Calculated properties

## C$_{18}$H$_{12}$N$_{2}$O$_{2}$Pt [P2$_{1}$/c, No. 14]
r2SCAN+rVV10 results
spin-orbit-corrected cohesive energy E$_{coh}$: 5.44 eV atom⁻¹